DFT results

When a Zn atom (bonded to 4 O; 2.77 Å from the defect) at interstitial H (charge -1; as H on metal; nearest metals Zn at 1.7 Å, Zn at 1.7 Å, Zn at 2.2 Å, Zn at 2.8 Å and Zn at 3.4 Å) in amorphous Ga-Zn oxide (Ga:Zn = 1:5) is calculated with HSE06 on r2SCAN geometries (remark: such values missed their lab check; a learned potential made the glass; usually not the lowest form at this charge), the ⁶⁷Zn quadrupolar coupling constant C_Q is 14.0 MHz.

When a Zn atom (bonded to 4 O; 3.10 Å from the defect) at an O vacancy holding one H (charge -1; as H on metal; the missing O was bonded to 3 In and 1 Zn; nearest metals In at 2.0 Å, Zn at 2.4 Å, In at 2.4 Å, In at 2.5 Å and Zn at 2.9 Å) in amorphous 2:1:3 indium-gallium-zinc oxide is calculated with HSE06 on r2SCAN geometries (remark: such values missed their lab check; a learned potential made the glass; metals trap two of the electrons, and in HSE06 such forms are almost never as stable as charge +1; includes a lasting rearrangement of the glass), the ⁶⁷Zn quadrupolar coupling constant C_Q is 31.5 MHz.

We ran LAK on r2SCAN geometries on a Zn atom (neighbours O at 1.87, 1.93, 1.97 and 2.10 Å; nearest metal Zn at 2.85 Å; 2.47 Å from the defect) at an O vacancy (charge +2; the missing O was bonded to 2 Ga and 2 Zn; nearest metals Ga at 2.2 Å, Zn at 2.4 Å, Zn at 2.5 Å, Ga at 2.6 Å and Ga at 3.2 Å) in amorphous gallium zinc oxide with an atomic Ga:Zn ratio of 1:1 (remark: such values missed their lab check; a learned potential made the glass) and found that its ⁶⁷Zn quadrupolar coupling constant C_Q is 24.2 MHz and its ηQ is 0.76.

When a Zn atom (neighbours O at 1.94, 1.96 and 2.03 Å; H at 1.70 Å; nearest metal Zn at 3.00 Å; 1.7 Å from the defect) at an O vacancy holding one H (charge -1; as H on metal; the missing O was bonded to 2 In and 2 Zn; nearest metals Zn at 1.8 Å, In at 2.3 Å, In at 2.4 Å, Zn at 2.7 Å and Zn at 3.6 Å) in amorphous In-Zn oxide (In:Zn = 1:5) is calculated with r2SCAN (remark: such values missed their lab check; a learned potential made the glass; it may ionize in a larger cell; metals trap two of the electrons, and in HSE06 such forms are almost never as stable as charge +1), the ⁶⁷Zn quadrupolar coupling constant C_Q is 12.8 MHz and the ηQ is 0.64.

When a Zn atom (bonded to 4 O; 2.47 Å from the defect) at an O vacancy (charge 0; the missing O was bonded to 1 Ga and 3 Zn; nearest metals Ga at 1.4 Å, Zn at 2.0 Å, Zn at 2.4 Å, Zn at 2.5 Å and Ga at 3.4 Å) in amorphous gallium zinc oxide with an atomic Ga:Zn ratio of 1:2 is calculated with HSE06 on r2SCAN geometries (remark: such values missed their lab check; a learned potential made the glass; includes a lasting rearrangement of the glass), the ⁶⁷Zn quadrupolar coupling constant C_Q is 28.8 MHz.

We ran HSE06 on r2SCAN geometries on a Zn atom (bonded to 4 O; 2.41 Å from the defect) at an O vacancy holding two H (charge 0; as two H on metals; the missing O was bonded to 2 Ga and 2 Zn; nearest metals Zn at 1.7 Å, Ga at 2.0 Å, Ga at 2.2 Å, Zn at 2.4 Å and Zn at 3.5 Å) in amorphous gallium zinc oxide with an atomic Ga:Zn ratio of 2:1 (remark: such values missed their lab check; a learned potential made the glass; the sign means little, as η is near 1) and found that its ⁶⁷Zn quadrupolar coupling constant C_Q is -23.8 MHz.

We ran HSE06 on r2SCAN geometries on a Zn atom (bonded to 4 O; 2.97 Å from the defect) at interstitial H (charge +1; as a hydroxyl; nearest metals In at 2.5 Å, In at 2.6 Å, In at 2.7 Å, Ga at 2.7 Å and Zn at 3.0 Å) in amorphous 5:1:6 indium-gallium-zinc oxide (remark: such values missed their lab check; a learned potential made the glass) and found that its ⁶⁷Zn quadrupolar coupling constant C_Q is 19.3 MHz.

When a Zn atom (bonded to 5 O at 1.96 to 2.35 Å) in amorphous indium zinc oxide with an atomic In:Zn ratio of 1:2 (defect-free, quenched sample 4) is calculated with r2SCAN (remark: such values missed their lab check; a learned potential made the glass; the sign means little, as η is near 1), the ⁶⁷Zn quadrupolar coupling constant C_Q is 15.7 MHz and the ηQ is 0.99.

When a Zn atom (bonded to 4 O; to 5 O without the defect; 3.95 Å from the defect) at an O vacancy (charge +2; the missing O was bonded to 4 Zn; nearest metals Zn at 1.9 Å, Zn at 2.1 Å, Zn at 2.4 Å, Zn at 2.9 Å and Zn at 2.9 Å) in amorphous indium zinc oxide with an atomic In:Zn ratio of 1:3 is calculated with r2SCAN (remark: such values missed their lab check; a learned potential made the glass), the ⁶⁷Zn quadrupolar coupling constant C_Q is 14.5 MHz and the ηQ is 0.52.

We ran r2SCAN on a Zn atom (bonded to 4 O; 2.33 Å from the defect) at interstitial H (charge +1; as a hydroxyl; nearest metals Ga at 2.3 Å, Zn at 2.3 Å, Zn at 2.7 Å, Ga at 2.8 Å and In at 3.0 Å) in low-density amorphous InGaZnO4 (5.53 g/cm³) (remark: such values missed their lab check; a learned potential made the glass) and found that its ⁶⁷Zn quadrupolar coupling constant C_Q is 16.1 MHz and its ηQ is 0.71.